Calculations on one added water molecule (whole or as two hydroxyls) in amorphous In-Ga-Zn oxide (In:Ga:Zn = 4:1:1) (at a site beside a void where it rests at charge 0 as two hydroxyls, with O bonded to In at 2.29 Å, In at 2.30 Å, In at 2.36 Å, and O bonded to In at 2.16 Å, In at 2.26 Å, In at 2.29 Å, Fermi level at the conduction band minimum, against water vapour) with r²SCAN (remark: a learned potential made the glass; not checked against measurements, and a related check on crystals missed; without dispersion; one site in one model; includes a lasting rearrangement of the glass) yield a formation energy in charge state 0 of -1.30 eV.
With r²SCAN+rVV10//rev-vdW-DF2, we obtain for SiCl2CH2CHCH2 adsorbed on Co/Si-terminated CoSi2(110) (remark: the same calculation in rev-vdW-DF2 missed its lab check) a formation energy with CH4(g), SiH4(g), HCl(g) and H2(g) as reference species of -0.78 eV.
With RPBE//rev-vdW-DF2, we obtain for Ni(111) with adsorbed CH3CH(CH3)NCHCNC(CH2)CH2 (remark: the same calculation in rev-vdW-DF2 missed its lab check) a ΔE_form with CH4, NH3 and H2 gases as the energy reference of 11.24 eV.
Calculations on an O vacancy near the interface of amorphous HfO2 on monolayer WS2 (molecular O2 reference state, Fermi level at E_v of the WS2 monolayer, site bonded to 4 Hf lying 5.2 Å into amorphous HfO2 from interface 1) with HISS (remark: one site in one model; not checked against measurements) yield a defect formation energy in charge state +1 of 4.08 eV and a defect formation energy in charge state 0 of 6.41 eV.
Calculations on Ni/Si-terminated NiSi(111) with adsorbed CH2CCH with RPBE//rev-vdW-DF2 (remark: the same calculation in rev-vdW-DF2 missed its lab check) yield an energy of formation from CH4(g) and H2(g) of 3.69 eV.
Calculations on a-InGaZnO (In:Ga:Zn = 2:1:3) with one O atom replaced by N (O site with original O–In bond lengths of 2.19, 2.22, 2.23 and 2.25 Å, E_F at the CBM, referenced to ½N2 and ½O2) with DD-PBE0 (remark: a learned potential made the glass; not checked against measurements, and a related check on crystals missed; one site in one model) yield a formation energy in charge state +1 of 5.90 eV and a formation energy in charge state -1 of 3.71 eV.
With HISS, we obtain for O_i in a-In-Ga-Zn-O (In:Ga:Zn = 2:3:1) (at a site where it rests at charge 0 as a peroxide ion, with O bonded to Ga at 2.11 Å, In at 2.20 Å, In at 2.54 Å, and O bonded to Ga at 2.16 Å, In at 2.17 Å, In at 2.48 Å, Fermi level at the conduction band minimum, against ½O2) (remark: a learned potential made the glass; not checked against measurements, and a related check on crystals missed; one site in one model; includes a lasting rearrangement of the glass) a formation energy in charge state -2 of -2.67 eV.
Calculations on an interstitially incorporated N2 molecule in amorphous gallium-zinc oxide (Ga:Zn molar ratio of 1:5) (relative to gas-phase N2 with the Fermi level at the bottom of the conduction band, in the configuration beside a void that for defect charge 0 is molecular N2, one nitrogen atom bonded to no metal and the other to zinc at 2.45 Å) with HSE (remark: a learned potential made the glass; not checked against measurements; without dispersion; one site in one model) yield a formation energy in charge state 0 of 0.57 eV.
With DD-PBE0, we obtain for an interstitial N2 molecule in 10:1:1 amorphous In-Ga-Zn oxide (ratio In:Ga:Zn) (at a site beside a void where it rests at charge 0 as an N2 molecule, with N bonded to In at 2.61 Å, In at 2.63 Å, and N bonded to Zn at 2.23 Å, Fermi level at the conduction band minimum, against N2 gas) (remark: a learned potential made the glass; not checked against measurements; without dispersion; one site in one model) a formation energy in charge state 0 of 1.53 eV.
With RPBE//rev-vdW-DF2, we obtain for Al(dmap) adsorbed on Cu(111) (dmap: 1-dimethylamino-2-propoxide) (remark: the same calculation in rev-vdW-DF2 missed its lab check) an E_form (ref. Al(s), CH4(g), H2O(g), NH3(g), H2(g)) of 4.26 eV.
With RPBE//rev-vdW-DF2, we obtain for H adatom on Rh(111) precovered with 4.0 N atoms per nm² (in-plane cell area 1.01 nm²) (remark: the same calculation in rev-vdW-DF2 missed its lab check on clean surfaces) a reaction energy of formation from gaseous H2 of -0.24 eV and an E_ads − E_ads(clean surface), positive if weaker of 0.13 eV.
Calculations on F_O in a-InGaZnO4 (n-type limit (E_F at the CBM), chemical potentials set by ½F2 and ½O2, original first shell of the O site: Ga at 1.91 Å, In at 2.14, 2.26 and 2.33 Å) with DD-PBE0 (remark: a learned potential made the glass; not checked against measurements; one site in one model) yield a formation energy in charge state +1 of -0.51 eV and a formation energy in charge state -1 of 1.00 eV.
With rev-vdW-DF2, we obtain for the Ti(CH3CH(CH3)O) adspecies on (0001)-oriented Ti5Si3 ending in a mixed Si/Ti layer (remark: this method missed its lab check; the program warned about an electronic state) a ΔE_f [Ti(s), CH4(g), H2O(g), H2(g) reference] of -0.23 eV.
With RPBE//rev-vdW-DF2, we obtain for IrCl(CO)2 adspecies on the Si-terminated (011) surface of IrSi (cell axes b < a < c) (remark: the same calculation in rev-vdW-DF2 missed its lab check) an E_form (ref. Ir(s), CH4(g), H2O(g), HCl(g), H2(g)) of 2.25 eV.
With RPBE//rev-vdW-DF2, we obtain for Al/Ni-terminated NiAl(110) with adsorbed AlH (remark: the same calculation in rev-vdW-DF2 missed its lab check) an E_f relative to Al(s) and H2(g) of -0.28 eV.
Calculations on Ru(CH3NC(CH2)NCH3)/Ru(10-11) with RPBE//rev-vdW-DF2 (remark: the same calculation in rev-vdW-DF2 missed its lab check) yield a ΔE_f [Ru(s), CH4(g), NH3(g), H2(g) reference] of 5.89 eV.
Calculations on adsorbed AlBrI3 on the Al-terminated γ-TiAl(110) surface with rev-vdW-DF2 (remark: this method missed its lab check) yield a ΔE_f [Al(s), HBr(g), HI(g), H2(g) reference] of -5.94 eV.
With r²SCAN+rVV10//rev-vdW-DF2, we obtain for CH2N(ads) on Si-terminated TiSi2(111), C54 phase (remark: the same calculation in rev-vdW-DF2 missed its lab check) a ΔE_form with CH4, NH3 and H2 gases as the energy reference of 1.45 eV.
With HSE, we obtain for an interstitial H atom near the interface of a GeO2 layer on Ge(001) (6.3 Å into the Ge from interface 1, bonded to 2 Ge at charge +1, bonded to 1 Ge at charge -1, Fermi level at the VBM of Ge, against H2 molecules) (remark: one site in one model; its depth differs with its charge; not checked against measurements) a defect formation energy in charge state -1 of 1.93 eV.
Calculations on SiCl2CH3 on Si-terminated h-MoSi2(10-11) with optB88-vdW//rev-vdW-DF2 (remark: the same calculation in rev-vdW-DF2 missed its lab check) yield a formation energy with CH4(g), SiH4(g), HCl(g) and H2(g) as reference species of -2.29 eV.
Calculations on Al/Ir-terminated IrAl(110) with adsorbed Al(CH2CHCH2)(C2H5) with rev-vdW-DF2 (remark: this method missed its lab check) yield an energy of formation from Al(s), CH4(g) and H2(g) of 1.89 eV.
With optB88-vdW//rev-vdW-DF2, we obtain for Ir(211) with adsorbed CHCHO (remark: the same calculation in rev-vdW-DF2 missed its lab check) a ΔE_form with CH4, H2O and H2 gases as the energy reference of 1.50 eV.
With HSE, we obtain for a-InGaZnO (In:Ga:Zn = 2:2:1) with one O atom replaced by F (at an O site with original In–O bond lengths of 2.05, 2.13 and 2.16 Å, E_F at the CBM, referenced to ½F2 and ½O2) (remark: a learned potential made the glass; not checked against measurements; one site in one model) a formation energy in charge state +1 of -0.86 eV and a formation energy in charge state -1 of -0.29 eV.
Calculations on Co(0001) with adsorbed CH2C(O)CHC(CH)O with rev-vdW-DF2 (remark: this method missed its lab check) yield a ΔE_form with CH4, H2O and H2 gases as the energy reference of 5.62 eV.